DFT results

PET-MAD-S 1.6 (machine-learned potential) gives ordered Si$_{0.75}$Ge$_{0.25}$PBr [C2, No. 5] (remark: doubtful: it includes the strain energy of another functional's geometry) a ΔE$_{mix}$ vs. Ima2 SiPBr and Ima2 GePBr of -13.20 meV/atom.
PBE predicts that ordered Si$_{0.5}$Ge$_{0.5}$PBr [C2, No. 5] (remark: doubtful: it includes the strain energy of another functional's geometry) has a ΔE$_{mix}$ vs. Ima2 SiPBr and Ima2 GePBr of -29.33 meV/atom.